* S diffusion in bulk Cu: r²SCAN+rVV10 (remark: the same calculation in r2SCAN missed its lab check) energy of the substitutional S above the most stable state of S there 0.00 eV, energy of the pair of substitutional S and a vacancy on Cu sites above the most stable state of S there 0.83 eV